Computed values

DFT-LDA predicts that perovskite CaTiO3 with 3 Ti replaced by Zr in a supercell of 8 formula units (single quasi-random supercell, zero stress) (remark: not checked against measurements) has a ΔE_f w.r.t. 0.625 CaTiO3 + 0.375 CaZrO3 (both perovskite) of 78.1 meV per formula unit. rev-vdW-DF2 predicts that a single Br-for-Al substitution in the surface plane of RhAl(110) with mixed Al/Rh termination (Br displaced from the lattice site after relaxation) (remark: this method missed its lab check on pure metals) has a substitutional formation energy E_f (μ_Br from gaseous HBr minus 1/2 H2, μ_Al from bulk solid Al) of 1.06 eV and a segregation energy relative to the equivalent site 4.3 Å below the surface (negative if this site is favored) of -4.79 eV. harmonic transition-state theory on rev-vdW-DF2 gives SiClCH3* dissociation to CH3* and SiCl* on the silicon-terminated hexagonal MoSi2(10-11) surface (remark: this method missed its lab check on barriers) a log₁₀ of the forward rate constant k_f (s⁻¹) at 200 °C of 0.4, a log₁₀ of the forward rate constant k_f (s⁻¹) at 300 °C of 2.5, a log₁₀ of the forward rate constant k_f (s⁻¹) at 400 °C of 4.0 and a log10 of the backward rate constant in site⁻¹ s⁻¹ at 300 °C and unit coverages of 0.9. B2GP-PLYP-D3(BJ)//ωB97X-D3(BJ) predicts that the gas-phase dissociative ionization e⁻ + HfEtCl → HfCl + C2H5⁺ + 2 e⁻ (remark: not checked against measurements; the spin-orbit correction may lower a closed shell slightly too much; spin-contaminated) has a thermodynamic threshold (T = 0 K) of 11.04 eV. r2SCAN on r2SCAN+rVV10 geometries predicts that a freestanding HfO2 membrane with (-111) faces and 6 cation layers, derived from the monoclinic P21/c polymorph (bare, doped with 2 N for O and 1 O vacancy per 44 Å² cell, dopants in the second cation layer) (remark: the same calculation in r2SCAN+rVV10 missed its lab check) has a segregation energy relative to the middle of the film (negative if favorable) of -0.151 eV per N. PBEsol at r2SCAN's lattice predicts that the boron–oxygen complex (B_Al–O_N) in AlN (charge state +1, Cs symmetry) has an interatomic distance d_B–N from the defect B, averaged over 3 adjacent N atoms of 1.529 Å and an interatomic distance d_O–Al from the defect O, averaged over 3 adjacent Al atoms of 1.841 Å. r²SCAN predicts that an O atom (bonded to 4 Zn; to 3 Zn without the defect; 3.35 Å from the defect) at interstitial H (charge -1; as a hydroxyl; nearest metals Zn at 2.5 Å, Ga at 2.5 Å, In at 2.6 Å, Zn at 2.6 Å and Zn at 2.9 Å) in amorphous mixed oxide of indium, gallium and zinc in the atomic proportions 1:3:6 (remark: such values missed their lab check; a learned potential made the glass; metals trap two of the electrons, and in HSE06 such forms are almost never as stable as charge +1; includes a lasting rearrangement of the glass) has a ¹⁷O NMR quadrupolar coupling parameter C_Q of -1.84 MHz and an electric field gradient asymmetry parameter of 0.48. GGA-PBEsol predicts that Ti-doped polar orthorhombic Hf0.5Zr0.5O2 (Pca2₁) with Ti on 12.5% of cation sites (no applied stress, one quasirandom Hf14Zr14Ti4O64 supercell, single-domain homogeneous reversal, Pbcm-mediated, O crossing from one side of the cation planes to the other) (remark: the same calculation in r2SCAN+rVV10 missed its lab check; real films switch at far lower fields) has an intrinsic switching field from the maximum slope of the energy path, forward of 14.0 MV/cm and a backward intrinsic coercive field (maximum-slope estimate from the switching path) of 14.0 MV/cm. r2SCAN+rVV10 predicts that a C atom (bonded to 2 H, N and C) of gaseous 1-dimethylamino-2-methyl-2-propanol (Hdmamp) (isolated-molecule calculation) has a smallest bonded C–H distance of 1.09 Å, a longest C–H bond length of 1.10 Å, a C-N bond distance of 1.47 Å and a bond length d(C-C) of 1.54 Å. LAK gives Si on Hf's site in a stack of monoclinic HfO2(010) between Mo(110) electrodes with 5.6 more O per nm² (3.1 Å from the electrode's outer plane at interface 1, in the monoclinic HfO2, at a site bonded to 7 O, 9.4×10¹³ per cm²) (remark: one site in one model; includes another atom's leaving its site) a defect-induced gain in Bader electrons of the electrode of -0.10 and a Bader charge on Si of 3.32 e. B2GP-PLYP-D3(BJ)//ωB97X-D3(BJ) predicts that the gas-phase ion-pair formation e⁻ + MgMe2 → MgMe⁺ + CH3⁻ + e⁻ (remark: not checked against measurements) has a thermodynamic threshold (T = 0 K) of 9.28 eV. r²SCAN gives interstitial H in amorphous In-Sn-Zn oxide (In:Sn:Zn = 1:1:1) (charge -1, as a hydroxyl whose O is bonded to Zn at 1.93 Å, Zn at 2.05 Å, In at 2.42 Å, with the next O 1.49 Å from H) (remark: a learned potential made the glass; this method's wavenumbers just missed their lab check) an O-H stretching frequency in the harmonic approximation of 2793 cm-1, a bond length d(O-H) of 1.008 Å and a Bader charge of the hydrogen atom of 0.60 e. r2SCAN with HSE06 band edges gives interstitial carbon in zinc blende Ge0.5Si0.5 (remark: a lower state may be missing) a zero-phonon line energy E_ZPL for capture of an electron by the defect with charge +1 of 0.74 eV, a Franck-Condon shift d_FC for capture of an electron by a center of charge +1 of 0.13 eV, a mean phonon energy ħω for electron capture at q = +1 of 47 meV, a Huang–Rhys factor S (lower bound, electron capture, q = +1) of 2.8, a classical energy barrier to non-radiative electron capture by the defect in charge state +1 of 0.69 eV and a FWHM at 300 K of the luminescence from electron capture by a centre of charge +1 of 0.22 eV. RPBE//rev-vdW-DF2 gives the reaction Ru(Me-amd)2(CO)* → Ru(Me-amd)(CO)* + Me-amd* on Ru(10-15) (Me-amd: N,N'-dimethylacetamidinate) (remark: the barrier may be too low, as DFT didn't follow the whole path; the top lies below the separated reactants or products) an E_a from the adsorbed reactant of -0.10 eV. ωB97M-V//ωB97X-D3(BJ) predicts that the gas-phase dissociative ionization e⁻ + CoCl2(PH3) → CoCl2 + PH3⁺ + 2 e⁻ (remark: not checked against measurements) has a thermodynamic threshold (T = 0 K) of 10.47 eV. r2SCAN+rVV10 gives the reaction HfCl4 → HfCl3* + Cl* at a full inhibitor layer of pyridine (bound by pyridine → C5H4N* + ½ H2; 4.5 per nm²), less one molecule per cell, on bare TiN(100) (1.78 nm² cell) (remark: not checked against measurements; other bonds change too) an E(adsorbed products) − E(separated reactants) of -0.98 eV. ωB97M-V//ωB97X-D3(BJ) gives the gas-phase dissociation Hhfac⁺ → CF3CCHC(O)CF3⁺ (rearranged) + OH (parent molecule: hexafluoroacetylacetone (enol)) (remark: not checked against measurements) a fragmentation energy at 0 K of 3.40 eV. r2SCAN+rVV10 gives Hf0.5Zr0.5O2 in the tetragonal P42/nmc structure with Ga replacing 6.25% of the cations, charge-balanced by vacancies on 1.56% of the O sites (lattice-matched to the polar phase's (111) plane under +1% biaxial strain, own minimum-energy orientation, cation disorder from a single Hf15Zr15Ga2O63 SQS) (remark: the tetragonal cell is distorted, and is tetragonal only on average) a CN_eff(O) of 3.2 and a mean bond length of oxygen atoms of 2.119 Å. r2SCAN+rVV10 with HSE06 band edges gives interstitial sodium in InAs (growth conditions chosen to minimise the dopant's formation energy, Na chemical potential -0.7 eV referenced to the element) (remark: a lower state may be missing; not checked against measurements) an E_f(q = +1, E_F = E_VBM) of -0.11 eV and a formation energy with the Fermi level at midgap of 0.10 eV. a collision-limit estimate on PBE0-D3(BJ) predicts that the gas-phase reaction Ru(C6H6)(C4H6) → Ru(C4H6) + C6H6 (C4H6: butadiene) (remark: not checked against measurements) has a log10(k∞,max/s⁻¹) at 200 °C of -13.7, a log10(k∞,max/s⁻¹) at 300 °C of -8.1 and a log10(k∞,max/s⁻¹) at 400 °C of -4.1. RPBE//r2SCAN+rVV10 predicts that the removal of one surface atom as H2O(g) on amorphous InGaZnO4 slab with 6.9 H adatoms per nm² on its originally bare surface (periodic surface cell, 1.16 nm² in area) (remark: not checked against measurements; a rebuilt layer, which a real surface needn't reach; an upper bound; one patch of a glass that a learned potential made) has an energy required for removal at the least strongly held site found, any ligands being taken from the surface of 0.48 eV. HSE06 on r2SCAN geometries gives a Zn atom (bonded to 4 O; 3.27 Å from the defect) at an O vacancy holding two H (charge +2; as one H on metal and a hydroxyl; the missing O was bonded to 1 In and 2 Ga; nearest metals Ga at 2.0 Å, In at 2.0 Å, Ga at 2.5 Å, Zn at 3.5 Å and Ga at 3.5 Å) in amorphous mixed oxide of indium, gallium and zinc in the atomic proportions 2:3:1 (remark: such values missed their lab check; a learned potential made the glass) a zinc-67 quadrupolar coupling C_Q of 15.1 MHz. LAK on r2SCAN geometries predicts that heavily doped GaAs (F-43m) with 3.7% substitution of Ga by Ge ([Ge] = 8.1×10²⁰ cm⁻³) (non-SOC calculation, ordered array of neutral impurities, host at its undoped r2SCAN lattice constants) (remark: not checked against measurements; its carriers are neither clearly free nor bound) has a CB group velocity divided by that of the pristine host, corrected for supercell folding and taken at the level one electron per impurity atom would reach of 0.91, a retained spectral weight (unfolded conduction band, at the level for 1 electron/dopant) of 83 %, a fraction of conduction-band weight on germanium at the level one electron per dopant would fill to of 11 % and a replaced-atom character of the undoped conduction band at the energy corresponding to a filling of one electron per dopant of 2.3 %. HISS + transition-state theory with r2SCAN prefactors predicts that an O vacancy in amorphous In-Zn oxide (In:Zn = 1:2) (remark: a learned potential made the glass; not checked against measurements) has a σ_Ea of the defect diffusion coefficient over samples, charge +2, 100 to 400 °C of 0.18 eV. DD-r2SCAN gives interstitial oxygen in β-Si3N4 (total spin moment of 0 μB in the 0 charge state and 1 μB in the -1 charge state) (remark: a lower electronic state was found; one charge is never the lowest (negative U); such values missed their lab check) a Franck-Condon photoionization energy for electron release from charge -1 of 6.92 eV and an optical ionization energy (vertical) for hole detrapping from charge 0 of 6.94 eV. r2SCAN on HSE06 geometries gives aluminum-site magnesium in alpha-Al2O3 (R-3c) (charge +1, spin 1, about C1 symmetry, nucleus: Al with 6 O at 1.82 to 1.98 Å, 1.87 Å from the atom with the most spin) a ²⁷Al quadrupolar coupling constant of -2.16 MHz and a net spin within the atom's Voronoi cell of -0.007 electrons. ωB97X-D3(BJ) predicts that gaseous GeH2(tBu) (name: (tert-butyl)dihydridogermanium) has a Hirshfeld charge on Ge of 0.19 e, a Hirshfeld atomic charge of each terminal H bound to the Ge centre of -0.07 e, a Hirshfeld partial charge of the t-Bu group of -0.05 e, a Hirshfeld ρ_s(Ge) of 0.78, a Hirshfeld spin on each terminal H bound directly to the central Ge of 0.05 and a Hirshfeld spin population on the tert-butyl ligand of 0.12. r2SCAN with spin–orbit coupling predicts that IrGe (Pnma) (r2SCAN structure, axes b < a < c) has a G/A (ballistic) across (111) of 0.704 ×10¹⁵ S/m². harmonic transition-state theory on RPBE//rev-vdW-DF2 gives the reaction SiH2I* → SiH2* + I* on Si-terminated tetragonal WSi2(112) (remark: no saddle, as the path falls straight to the products) a log₁₀ of the forward rate constant k_f (s⁻¹) at 200 °C of 8.3, a log₁₀ of the forward rate constant k_f (s⁻¹) at 300 °C of 9.0, a log₁₀ of the forward rate constant k_f (s⁻¹) at 400 °C of 9.4 and a log10 of the backward rate constant in site⁻¹ s⁻¹ at 300 °C and unit coverages of 5.2. rev-vdW-DF2//r2SCAN+rVV10 gives the reaction O-H* + Ru(EtCp)2 → O-Ru(EtCp)* + EtCpH (Ru(EtCp)2 = bis(ethylcyclopentadienyl)ruthenium) at a full inhibitor layer of pivalic acid (bound by tBuCOOH + OH* → C5H9O2* + H2O; 2.8 per nm²), less one molecule per cell, on amorphous SiO2 with 4.1 OH per nm² (1.45 nm² cell) (remark: not checked against measurements; one patch of a glass that a learned potential made; the separated products may be too high; the slab has a lower form) a reaction energy from the separated reactants to the separated products of 1.92 eV. GGA-PBEsol predicts that layered hexagonal GaN alloyed with In (33.3% of the cation sublattice), flat layers imposed (pinned to the wurtzite polymorph's (0001) surface mesh, biaxial in-plane strain of -1%, cation disorder from a single Ga32In16N48 SQS) (remark: not checked against measurements) has a lattice constant a of 3.266 Å and a c-axis lattice parameter of 5.484 Å. r2SCAN on r2SCAN+rVV10 geometries gives a C atom (in C13H17HfO; bonded to 3 H and O) of the adsorbed product of the step Si-H* + Hf(MeCp)2Me(OMe) → Si-Hf(MeCp)2(OMe)* + CH4 on H-terminated Si(100)-(2×1) (one H per dimer atom) (adsorbate coverage of 0.85 per nm²) (remark: the product may have lower forms) a ground-state Bader charge of C of 0.61 e, a net Bader charge of the core-ionized carbon atom, core-hole charge included of -0.52 e and an extra electrons in the adsorbate's Bader volumes with the core hole relative to the ground state (overestimate of charge transfer) of 0.16.